First-principles data

DFT-PBE gives MoW2O9 (Cmmm) (+2.4% equibiaxial strain in (001)) a strain energy of 22.17 meV per atom and a mean in-plane stress σ∥ (positive = tensile) of 9.527 GPa.
DFT-PBE gives high-temperature clinoenstatite (MgSiO3) (C2/c) (uniaxial [001] strain of -1%) a strain energy of 0.659 meV per atom and a uniaxial stress σ (positive in tension) of -1.721 GPa.
PET-OMat-S+D3(BJ) (machine-learned potential) gives GaInCu2O4 (Pnnm) (+2% biaxial (100) strain at constant perpendicular cell length) a strain energy of 11.40 meV per atom and a mean in-plane stress σ∥ (positive = tensile) of 6.888 GPa.
PET-MAD-S 1.6 (machine-learned potential) predicts that an isolated sheet of MgSnO2 (under an in-plane biaxial strain of -2%) has a strain energy of 3.915 meV per atom and a mean in-plane 2D stress (positive = tensile) of -2.291 N/m.
MACE-MPA-0 (machine-learned potential) gives CrMo7N8 (Pmm2) (+2.4% biaxial (001) strain at constant perpendicular cell length) a strain energy of 31.43 meV per atom and a mean in-plane stress σ∥ (positive = tensile) of 20.05 GPa.
PET-OMat-S+D3(BJ) (machine-learned potential) predicts that GaIn2YO6 (R3) (uniaxial [1-100] strain of -2%) has a strain energy of 2.824 meV per atom and a uniaxial stress σ (positive in tension) of -3.530 GPa.
PBE0 gives Cu2GaInSe4 (I-4) (+2.4% biaxial strain in the (001) plane) (remark: doubtful: it includes the strain energy of another functional's geometry) a strain energy of 0.821 meV per atom.
SevenNet-0 (machine-learned potential) predicts that NbZrBaKO6 (F-43m) (-0.8% equibiaxial strain in (001)) has a strain energy of 2.077 meV per atom and a mean in-plane stress σ∥ (positive = tensile) of -2.929 GPa.
MACE-MPA-0 (machine-learned potential) gives AlRu2Nb (P4/mmm) (uniaxial [100] strain of +2.4%) a strain energy of 7.982 meV per atom and a uniaxial stress σ (positive in tension) of 6.891 GPa.
MACE-MPA-0 (machine-learned potential) gives FeMn (Pm-3m) (uniaxial [111] strain of +3%, laterally clamped) a strain energy of 8.872 meV per atom and a uniaxial stress σ (positive in tension) of 8.207 GPa.
GFN1-xTB (tight binding) gives wurtzite CuCl (P6_3mc) (+1.5% equibiaxial strain in (0001)) a strain energy of 2.150 meV per atom and a mean in-plane stress σ∥ (positive = tensile) of 1.113 GPa.
DFT-PBEsol predicts that NbTaY2O8 (C2) (-2.25% biaxial (100) strain at constant perpendicular cell length) has a strain energy of 16.37 meV per atom and a mean in-plane stress σ∥ (positive = tensile) of -9.682 GPa.
Vashishta (force field) gives β-tridymite SiO2 (P63/mmc) (+1.5% shear strain between [0001] and [1-100]) a strain energy of 0.252 meV per atom and a tangential stress of 0.314 GPa.
DFT-PBEsol predicts that YLu2F9 (P-3m1) (+1% uniaxial strain along [11-20]) has a strain energy of 0.327 meV per atom and a uniaxial stress σ (positive in tension) of 1.288 GPa.
vdW-DF predicts that BaTeSe (Fmmm) (-1% equibiaxial strain in (010)) has a strain energy of 1.764 meV per atom and a mean in-plane stress σ∥ (positive = tensile) of -0.779 GPa.
MACE-MPA-0 (machine-learned potential) predicts that Zr3Fe4Sb2 (P-62m) (+1.5% uniaxial strain along [11-20]) has a strain energy of 1.409 meV per atom and a uniaxial stress σ (positive in tension) of 1.689 GPa.